Crystal	Space group	Theory	Polycrystalline shear wave velocity [km s⁻¹]	Debye temperature from elastic wave velocities [K]
Ce<sub>2</sub>YCd<sub>9</sub>	Immm	PET-OMat-S (machine-learned potential)	1.627	187.3